Calculated properties

LDA + Landauer transport run on Σ = 13 (320)[001] symmetrical tilt grain boundary decorated with cobalt in face-centred cubic Cu, Cu-site substitution, solute areal density 1.45 nm⁻² (remark: the same calculation in r2SCAN missed its lab check on pure metals' clean boundaries; the solute hardly binds there; the solute's site lies off the boundary plane; the functionals differ widely on the added resistance; what a magnetic solute adds depends strongly on the functional; may not be converged) finished: specific resistance added to the clean boundary's = 0.118 fΩ m², specific resistance = 0.233 fΩ m², mean electron reflection probability = 21.3 %, Landauer conductance per area = 0.9174 ×10¹⁵ S/m²
HSE06-D3(BJ)//r2SCAN+rVV10 run on otherwise clean Si(001)-2×1, with its top three layers of Ge, reaction H* + H* → H2(g) (recombinative desorption) at neighbouring atoms of two dimers in one row (Ge-H and Ge-H), in-plane supercell area 2.36 nm² (remark: r2SCAN+rVV10 missed its lab check on barriers; a state with two lone dangling bonds may have a lower, spin-polarized form; its electronic state is in doubt) finished: activation barrier = 2.04 eV, reverse barrier (from the adsorbed products) = 0.91 eV
rev-vdW-DF2 run on CH3 adsorbed on Al-terminated θ-CuAl2(001) precovered with 4.1 CH3 per nm², slab cell with a surface area of 1.46 nm² (remark: this method missed its lab check on clean surfaces; the surface itself rearranges) finished: adsorption energy (negative if bound) = -2.29 eV, change in adsorption energy from the clean surface (positive if weaker) = -0.02 eV
r2SCAN+rVV10 run on amorphous hydrogenated silicon carbonitride (a-SiCN:H) containing 21 at.% hydrogen (Si46N32C26H28 model), reaction Si-C + H2O → Si-OH + H-C of one molecule with one Si-C bond, a single typical 1.9 Å bond between the attacked Si (bound to 2 N, 2 C) and the leaving C (bound to 2 H, 2 Si, angles to the bond 107°, 110°, 112°) (remark: the glass is a bond-switching model; this glass's gap and easiest reactions may be those of defects) finished: calculated gap of the cell at Γ (before the molecule comes) = 1.75 eV, calculated gap of the cell at Γ (with the molecule beside it, before it reacts) = 1.53 eV, calculated gap of the cell at Γ (at the transition state) = 1.82 eV, calculated gap of the cell at Γ (in the product) = 1.80 eV